Formula & Symmetry & Case & Functional & Result \\
\hline
Bi3Te2Se & P3m1 & [1-100] axis strained uniaxially by -4.5% & PBE+D3(BJ) & strain energy 10.67 meV per atom; applied uniaxial stress (σ > 0 for tension) -2.258 GPa \\
BaCa2Sb2 & P-3m1 & same cell size and shape as BaCa2Bi2 & HSE06@PBE & calculated bandgap energy 1.74 eV \\